Calculated properties

Si(100)-(2×1), with one H on each dimer atom, reaction Si-H* + Ti(NMe2)4 → Si-NMe2* + TiH(NMe2)3 (ligand's swap with surface hydrogen), 1.18 nm² cell by HSE06-D3(BJ)//r2SCAN+rVV10 (remark: not checked against measurements) -> E(TS) − E(adsorbed reactants) 0.96 eV, relative energy of the TS (separated reactants = 0) 0.19 eV, reverse activation energy relative to the adsorbed products 0.50 eV, overall barrier height including desorption, max(Ej − Ei) over all states i and later states j 1.17 eV